MnAuLi in I4mm, no. 107 (same cell size and shape as MnAuAg) was studied in DFT-PBEsol, where its ⟨d$_{NN}$⟩ equals 2.726 angstrom and its mean distance between the lithium site and the 10 closest atoms equals 2.792 angstrom. Within MACE-MPA-0 (machine-learned potential), Ta$_{2}$Ni$_{2}$Al in P4/mbm, no. 127 is found to have a volume of 14.6 Å^3/atom. Within DFT (r2SCAN), Rb$_{2}$NiF$_{5}$ in P4/mmm, no. 123 (ferromagnetic configuration) is found to have a maximum local spin moment of 0.934 Bohr magnetons. Ta3Pd in Cmmm was studied in DFT (r2SCAN), where its mean density of states in a window of roughly ±0.2 eV centred on E$_{F}$ equals 0.931 states/eV per atom and its mean carrier speed at the Fermi energy equals 4.076 10⁵ m/s.